Simulation summary

CN2OSn2 (Pccn), Ge on the N site (GeN), 1 in 16; r2SCAN meta-GGA; a-axis lattice constant 5.535 angstrom; unit-cell parameter b 13.62 angstrom; unit-cell parameter c 5.742 angstrom; mean separation between the doped site and its nearest neighbour (NN) 1.893 angstrom; ΔV_atom/V_atom 5.416 %
Ru3Rh2CoAl6 (C2/m), Pt substituting for Ru (site 1 of 2), 1 in 6; r2SCAN meta-GGA; a-axis lattice constant 7.248 angstrom; unit-cell parameter b 12.56 angstrom; unit-cell parameter c 4.186 angstrom; mean distance between the dopant and its 8 nearest neighbours 2.617 angstrom; ΔV_atom/V_atom 0.443 %
NaAgIn2Te4 (I-42m), Hg substituting for In, 1 in 8; r2SCAN meta-GGA; a-axis lattice constant 6.408 angstrom; unit-cell parameter c 13.99 angstrom; mean distance between the dopant and its 4 nearest neighbours 2.839 angstrom; ΔV_atom/V_atom -0.208 %
Cl6ReTl2 (Fm-3m), Cd on the Tl site (CdTl), 1 in 8; r2SCAN meta-GGA (remark: not the ground state; doubtful); a-axis lattice constant 9.863 angstrom
tetragonal RbCuC$_{2}$ (rubidium copper carbide) (P4$_{2}$/mmc, No. 131), potassium dopant on a rubidium site, substitution level 1/8; r2SCAN meta-GGA; a-axis lattice constant 4.891 angstrom; unit-cell parameter c 8.238 angstrom; mean distance between the dopant and its 8 nearest neighbours 3.186 angstrom; ΔV_atom/V_atom -1.199 %
GeSi2Sn (P-3m1), Bi on the Ge site (BiGe), 1 in 8; r2SCAN meta-GGA; a-axis lattice constant 4.126 angstrom; unit-cell parameter c 13.45 angstrom; mean distance between the dopant and its 4 nearest neighbours 2.705 angstrom; ΔV_atom/V_atom 2.407 %
GaIn2N4Sc (R3m), P on the N site (PN) (next to 3 Ga and 3 In), 25% P; r2SCAN meta-GGA; a-axis lattice constant 3.326 angstrom; unit-cell parameter c 33.20 angstrom; mean distance between the dopant and its 6 nearest neighbours 2.558 angstrom; ΔV_atom/V_atom 15.35 %
MgO8Sn7 (I4mm); r2SCAN+D3(BJ); a-axis lattice constant 3.811 angstrom; unit-cell parameter c 37.82 angstrom
MgZnO2 (P-421m); HSE06 hybrid DFT; a-axis lattice constant 4.564 angstrom; unit-cell parameter c 9.125 angstrom
HfCoNi4 (F-43m); r2SCAN meta-GGA; a-axis lattice constant 6.643 angstrom
LiO6ScTi2 (R3), Bi on the Ti site (BiTi) (6-fold site), 1 in 8; HSE06 hybrid DFT; a-axis lattice constant 5.175 angstrom; unit-cell parameter c 13.94 angstrom; mean distance between the dopant and its 6 nearest neighbours 2.185 angstrom; ΔV_atom/V_atom 3.991 %
CaCsP (P4/nmm); r2SCAN meta-GGA; a-axis lattice constant 5.083 angstrom; unit-cell parameter c 8.101 angstrom
CSY2 (R-3m), Si on the C site (SiC), 1 in 7; r2SCAN meta-GGA; a-axis lattice constant 3.772 angstrom; unit-cell parameter c 19.16 angstrom; mean distance between the dopant and its 6 nearest neighbours 2.738 angstrom; ΔV_atom/V_atom 3.360 %
La2Mo2O7 (I41/amd), N on the O site (NO) (next to 4 La), 1 in 28; r2SCAN meta-GGA; a-axis lattice constant 7.491 angstrom; unit-cell parameter c 10.60 angstrom; mean distance between the dopant and its 4 nearest neighbours 2.261 angstrom; ΔV_atom/V_atom 0.067 %
SrIn6Ga2 (P4/mmm), Zn substituting for Ga, 1 in 8; r2SCAN meta-GGA; a-axis lattice constant 4.565 angstrom; unit-cell parameter c 10.98 angstrom; mean separation between the doped site and its nearest neighbour (NN) 2.463 angstrom; ΔV_atom/V_atom -0.498 %
H2CuSe2O6 (P21/c), Al substituting for Cu, 1 in 4; r2SCAN meta-GGA (remark: not the ground state); a-axis lattice constant 5.681 angstrom; unit-cell parameter b 7.416 angstrom; unit-cell parameter c 8.148 angstrom; mean distance between the dopant and its 4 nearest neighbours 1.874 angstrom; ΔV_atom/V_atom -2.893 %
AsITe (C2/m); r2SCAN+D3(BJ); a-axis lattice constant 13.80 angstrom; unit-cell parameter b 4.058 angstrom; unit-cell parameter c 9.105 angstrom
cubic AlO3Pr; DFT (PBEsol); a-axis lattice constant 3.730 angstrom; D_calc 6.908 g cm⁻³; average nearest-neighbor distance ⟨d_NN⟩ 2.020 angstrom; mean bond length at the Al site for 6-fold coordination 1.865 angstrom
AsCs2Te3 (P21/c); r2SCAN meta-GGA; a-axis lattice constant 10.95 angstrom; unit-cell parameter b 9.593 angstrom; unit-cell parameter c 11.55 angstrom
SnSi7 (I-42m), As substituting for Sn, 1 in 4; r2SCAN meta-GGA; a-axis lattice constant 5.573 angstrom; unit-cell parameter c 10.97 angstrom; mean distance between the dopant and its 4 nearest neighbours 2.463 angstrom; ΔV_atom/V_atom -1.634 %
BiFO3S (P21/m); DFT (PBEsol); a-axis lattice constant 4.554 angstrom; unit-cell parameter b 7.099 angstrom; unit-cell parameter c 6.503 angstrom; D_calc 4.892 g cm⁻³; average nearest-neighbor distance ⟨d_NN⟩ 1.768 angstrom; conventional unit cell angle β 95.85 deg
NiAs-type CuSn, Pd on the Sn site (PdSn), 1 in 16; r2SCAN meta-GGA; a-axis lattice constant 4.112 angstrom; unit-cell parameter c 5.007 angstrom; mean distance between the dopant and its 6 nearest neighbours 2.668 angstrom; ΔV_atom/V_atom -1.327 %
PPd2Te3 (P-3m1); r2SCAN meta-GGA; a-axis lattice constant 7.955 angstrom; unit-cell parameter c 5.104 angstrom; D_calc 7.440 g cm⁻³; average nearest-neighbor distance ⟨d_NN⟩ 2.597 angstrom; mean bond length at the Pd site for 6-fold coordination 2.636 angstrom
F6NbZn (Immm); r2SCAN meta-GGA; a-axis lattice constant 5.645 angstrom; unit-cell parameter b 5.647 angstrom; unit-cell parameter c 7.985 angstrom; D_calc 3.553 g cm⁻³; average nearest-neighbor distance ⟨d_NN⟩ 1.984 angstrom; mean bond length at the Nb site for 6-fold coordination 1.980 angstrom